Calculated properties

| compound | case | method | remark | log10 of the uptake rate on W(110) over that on Si3N4 (150 °C) | log10 of the uptake rate on W(110) over that on Si3N4 (250 °C) | log10 of the uptake rate on W(110) over that on Si3N4 (350 °C) |
|---|---|---|---|---|---|---|
| bare W(110) versus amorphous Si3N4 with surface densities of 4.3 nm⁻² NH2 and 4.3 nm⁻² NH | initial uptake of tetrakis(dimethylamido)hafnium after the inhibitor aniline (100 Pa; a layer with a one-molecule gap in each cell wherever it stays), precursor partial pressure 10 Pa | transition-state theory on r2SCAN+rVV10 (no better than guessing on published processes) | this method missed its lab check on sticking probabilities; first steps on ideal surfaces, not a film's selectivity; one patch of a glass that a learned potential made; the slab has a lower form; this approach missed its lab check on selectivity; uptake on W(110) may be too high | 0.8 | 2.3 | 3.5 |